Simulation summary

HSE06 run on BaFeSO6 (P312) finished: net magnetic moment μ = 0.22 μB/atom